Calculated properties

DFT-r2SCAN predicts that the 193Ir Mössbauer spectrum of SrSc2Ir9 (space group R-3m, no. 166) has a mean isomer shift against Ir metal of 0.92 mm/s. r²SCAN+U shifted to the HSE06 gap predicts that Mn6O7F5 (space group P1, no. 1) has a refractive index at long wavelengths of 2.10, an electronic permittivity of 4.43, a refractive index at 589 nm of 2.22, a birefringence at long wavelengths of 0.370, a birefringence at 589 nm of 0.374 and a Abbe number of 11. r²SCAN+rVV10 gives C15H9BF2O3 (space group P-1, no. 2) an energy above hull of 206 meV/atom, a cohesive energy of 5.57 eV/atom and a density of 1.63 g/cm³. DFT-r2SCAN gives In (space group R-3m) a resistivity times mean free path along worst axis of 9.52 ×10⁻¹⁶ Ω m². DFT-r2SCAN predicts that HfCuAl (space group Imm2, no. 44) has a quadrupole coupling size (Al) of 8.48 MHz and a highest NQR line (Al) of 2.54 MHz. DFT-r2SCAN predicts that Sc7SbS5 (space group Cmcm) has a shear modulus of 49.7 GPa, a Young's modulus of 128 GPa, a Poisson ratio of 0.28, a density of 4.00 g/cm³, a hydrostatic bulk modulus of 98.1 GPa and a universal anisotropy index of 0.41. DFT-HSE06 predicts that AgVCl5 (space group C2/c, no. 15) has a sizes of the largest moments within atomic spheres (V) of 0.88 μB. DFT-r2SCAN gives LaPtGa6 (space group P4/mmm, no. 123) a reflectance (450 nm) of 55 %, a reflectance (550 nm) of 56 %, a reflectance (633 nm) of 56 % and a reflectance (650 nm) of 55 %. DFT-r2SCAN gives Ca3Pd3Sn (space group Cmcm, no. 63) an elastic constant (C44) of 18.9 GPa, an elastic constant (C55) of 22.4 GPa and an elastic constant (C66) of 26.0 GPa. DFT-r2SCAN predicts that V4ZnInC2 (space group P-6m2, no. 187) has a colour CIELAB (L*) of 78, a colour CIELAB (a*) of 0.00, a colour CIELAB (b*) of 3 and a colour CIELAB (C*) of 3. DFT-r2SCAN gives Pd3Bi (space group I4/mmm, no. 139) a formation energy of -0.23 eV/atom. DFT-r2SCAN gives Nb6PdPt (space group Pm-3) a states at Fermi level with spin-orbit coupling of 1.04 per eV per atom. DFT-r2SCAN predicts that MnPdPtIn (space group I-4m2, no. 119) has a magnetic moment of 0.00 μB/atom. DFT-r2SCAN predicts that Bi2SF4 (space group P42/mnm, no. 136) has a mean Bader basin volume (Bi) of 16.7 Å³, a mean Bader basin volume (S) of 23.7 Å³ and a mean Bader basin volume (F) of 11.7 Å³. DFT-r2SCAN predicts that BaAuZn3 (space group I4mm, no. 107) has a volume of 22.2 Å³/atom. r²SCAN+rVV10 predicts that KVH2Cl8 (space group P-1, no. 2) has a hole density of states mass of 5.1 m_e, an effective density of valence states at 300 K of 2.9e+20 per cm³ and a distance to the next valence band of 0.06 eV. r²SCAN+U predicts that Sr4FeMoO8 (space group C2/m, no. 12) has a formation energy of -2.71 eV/atom. r²SCAN+rVV10 predicts that Ba2GeTe4 (space group Ama2, no. 40) has a band centre from the valence band top (filled shells, Te 5s) of -10.07 eV, an electrons per atom (filled shells, Te 5p) of 4.8 and a band centre from the valence band top (filled shells, Te 5p) of -1.48 eV. r²SCAN+U predicts that pyroxmangite (manganese(II) metasilicate) has an effective density of valence states at 300 K of 3.1e+20 per cm³, a distance to the next valence band of its spin of 0.04 eV and a distance to the valence top of the other spin of 0.02 eV. DFT-r2SCAN gives RhPdSn (space group Pnma, no. 62) a plasma frequency of 4.13 eV, a rms Fermi velocity of 4.21 ×10⁵ m/s, a resistivity times mean free path of 13.8 ×10⁻¹⁶ Ω m², a lowest plasma frequency of 3.69 eV, a highest plasma frequency of 4.77 eV and a resistivity times mean free path along best axis of 11.7 ×10⁻¹⁶ Ω m². DFT-r2SCAN predicts that AgMnSe2 (space group Pm) has an electron density of states mass of 1.9 m_e, an effective density of conduction states at 300 K of 6.5e+19 per cm³, a distance to the next conduction band of its spin of 1.17 eV, a distance to the conduction bottom of the other spin of 0.08 eV, a hole mass of 0.54 m_e and a hole density of states mass of 0.35 m_e. r²SCAN shifted to the HSE06 gap predicts that Ba3MgSi2O8 (space group P-3) has a refractive index at 589 nm (across c) of 1.79 and a refractive index at 589 nm (along c) of 1.81. DFT-r2SCAN predicts that Sc2Mg3Ga3 (space group Pm, no. 6) has a states at the Fermi level per eV per atom of its element (Sc 3d) of 0.81, a states at the Fermi level per eV per atom of its element (Ga 4s) of 0.043 and a states at the Fermi level per eV per atom of its element (Ga 4p) of 0.32. DFT-r2SCAN gives YAgAu (space group P4/mmm, no. 123) a nearest neighbours (Y–Ag) of 3.01 Å and a nearest neighbours (Y–Au) of 3.02 Å. r²SCAN+rVV10 predicts that Cs2P3Se6 (space group P21/c, no. 14) has a mean Bader basin volume (Cs) of 38.0 Å³, a mean Bader basin volume (P) of 17.1 Å³ and a mean Bader basin volume (Se) of 36.9 Å³. DFT-r2SCAN predicts that AlB2-type yttrium diboride (space group P6/mmm, no. 191) has a resistivity times mean free path along worst axis of 15.1 ×10⁻¹⁶ Ω m². r²SCAN+SOC gives La(OH)Br2 (space group P21/m, no. 11) a valence split off energy of 0.49 eV, a valence spin splitting of 0.00 meV, a valence spin splitting coefficient α of 0.00 eV Å, a conduction spin splitting of 0.00 meV and a conduction spin splitting coefficient α of 0.00 eV Å. r²SCAN+rVV10 gives TlTmGeCl6 (space group P312, no. 149) a formation energy of -1.77 eV/atom. DFT-r2SCAN predicts that Eu3P6O6N8 (space group P-3) has an electron mass (in the ab plane) of 1.0 m_e and an electron mass (along c) of 0.77 m_e. r²SCAN+rVV10 predicts that S2Cl2 (disulphur dichloride) (space group Fdd2, no. 43) has an energy above hull of 0.0 meV/atom, a cohesive energy of 2.46 eV/atom and a density of 2.12 g/cm³. r²SCAN+rVV10 gives C14H8S4 (DB-TTF) (space group P-1, no. 2) an electron density of states mass of 7.2 m_e, an effective density of conduction states at 300 K of 4.8e+20 per cm³, a distance to the next conduction band of 0.00 eV, a hole mass of 6.8 m_e, a hole density of states mass of 7.4 m_e and an effective density of valence states at 300 K of 5.1e+20 per cm³. r²SCAN shifted to the HSE06 gap predicts that NaNd2RuO6 (space group P21/c, no. 14) has a refractive index at long wavelengths of 2.21, an electronic permittivity of 4.89, a refractive index at 589 nm of 2.32, a birefringence at long wavelengths of 0.059, a birefringence at 589 nm of 0.066 and a Abbe number of 12.